Simulation summary

We ran DFT (LDA) on Sc2NiRuGa2 intermetallic (space group Pmma) (superlattice period 1 + 1) and found that its density of states within about 0.4 eV of the Fermi level is 0.821 states/eV per atom.
We ran HLE17 on NbCu2Al intermetallic (space group P4/mmm) and found that its density of states within about 0.4 eV of the Fermi level is 0.552 states/eV per atom.
When Mn2CoIrPt4 (space group P4/mmm) (2 + 2 superlattice) is calculated with DFT-PBEsol (remark: not the ground state), the density of states within about 0.4 eV of the Fermi level is 1.063 states/eV per atom, the spin polarisation near the Fermi level is 21.97 %, the largest spin moment on one atom is 3.321 μB and the orbital moment of the most magnetic element is 0.087 μB.
When NiPt2PdSiGe (space group P3m1) (superlattice period 1 + 1) is calculated with DFT (r2SCAN), the density of states within about 0.4 eV of the Fermi level is 0.314 states/eV per atom.
We ran DFT (r2SCAN) on the titanium rhodium silicide TiRh2Si (space group I4/mmm) and found that its density of states within about 0.4 eV of the Fermi level is 0.481 states/eV per atom.
We ran DFT (r2SCAN) on Ti3Ni intermetallic (space group Pm-3n) and found that its density of states within about 0.4 eV of the Fermi level is 1.226 states/eV per atom.
We ran vdW-DF2 on the hafnium zirconium indium nitride HfZrInN (space group P2/c) (superlattice period 2 + 2) and found that its density of states within about 0.4 eV of the Fermi level is 0.403 states/eV per atom.
We ran DFT-PBEsol on Ti2SeS (space group P-6m2) (superlattice period 1 + 1) and found that its density of states within about 0.4 eV of the Fermi level is 0.348 states/eV per atom.
We ran MS-B86bl on YCo3Ni2 intermetallic (space group P6/mmm) and found that its density of states within about 0.4 eV of the Fermi level is 1.079 states/eV per atom, its spin polarisation near the Fermi level is -66.85 % and its largest spin moment on one atom is 1.643 μB.
We ran rev-vdW-DF2 on Fe2CuCo2NiCdGa (space group Pmm2) (1 + 1 superlattice) and found that its density of states within about 0.4 eV of the Fermi level is 0.754 states/eV per atom, its spin polarisation near the Fermi level is -49.11 % and its largest spin moment on one atom is 2.752 μB.
When the hafnium niobium platinum germanide HfNbPt2Ge2 (space group Pmn2_1) is calculated with GAM, the density of states within about 0.4 eV of the Fermi level is 0.480 states/eV per atom.
When 3R-TaS2 (space group R3m) is calculated with OFR2, the density of states within about 0.4 eV of the Fermi level is 0.633 states/eV per atom.
We ran DFT (LDA) on Fe3Co2Ir2Cu intermetallic (space group P4/mmm) (superlattice period 2 + 2) and found that its density of states within about 0.4 eV of the Fermi level is 1.028 states/eV per atom, its spin polarisation near the Fermi level is -12.11 % and its largest spin moment on one atom is 2.678 μB.
We ran DFT-PBEsol on Hf4Co2NiPt intermetallic (space group P-1) (superlattice period 2 + 2) and found that its density of states within about 0.4 eV of the Fermi level is 0.715 states/eV per atom.
When YLu (space group P-3m1) (2 + 2 superlattice) is calculated with r2SCAN-L, the density of states within about 0.4 eV of the Fermi level is 1.616 states/eV per atom.
When Pt6AgAu (space group P4/mmm) (1 + 1 superlattice) is calculated with DFT-PBEsol, the density of states within about 0.4 eV of the Fermi level is 0.969 states/eV per atom.
We ran optB88-vdW on Zr3Ru2Ir intermetallic (space group P4/mmm) and found that its density of states within about 0.4 eV of the Fermi level is 0.663 states/eV per atom.
We ran MS-PBEl on VRu2Zn intermetallic (space group P4/mmm) and found that its density of states within about 0.4 eV of the Fermi level is 0.668 states/eV per atom.
When eta-Sn4Au (space group Ccce) is calculated with hybrid DFT (HSE06), the density of states within about 0.4 eV of the Fermi level is 0.353 states/eV per atom.
We ran hybrid DFT (HSE06) on HfGe (space group Pnma) and found that its density of states within about 0.4 eV of the Fermi level is 0.218 states/eV per atom.
We ran v2-sregTM on PdCu3 intermetallic (space group I4/mmm) and found that its density of states within about 0.4 eV of the Fermi level is 0.329 states/eV per atom.
When the titanium thallium indium nitride Ti6TlInN2 (space group P4/mmm) (superlattice period 1 + 1) is calculated with LAK, the density of states within about 0.4 eV of the Fermi level is 1.005 states/eV per atom.
We ran DFT-PBEsol on FeCoNi2 intermetallic (space group P4/mmm) and found that its density of states within about 0.4 eV of the Fermi level is 0.841 states/eV per atom, its spin polarisation near the Fermi level is -44.44 % and its largest spin moment on one atom is 2.697 μB.
When 1T-VTe2 is calculated with r2SCAN+D3(BJ), the density of states within about 0.4 eV of the Fermi level is 0.675 states/eV per atom, the spin polarisation near the Fermi level is 71.59 % and the largest spin moment on one atom is 1.572 μB.